Computed values

CsRb3Au4 (R-3m)
functional: r²SCAN
density ρ: 5.61 g/cm3
formation energy with respect to competing phases: 71 meV per atom
cohesive energy: 2.33 eV atom⁻¹

Fe2RuPdP4 (P-1)
functional: r2SCAN+rVV10
density ρ: 7.33 g/cm3
formation energy with respect to competing phases: 80 meV per atom
cohesive energy: 4.87 eV atom⁻¹
total density of states (TDOS) at E_F: 0.06 per eV per atom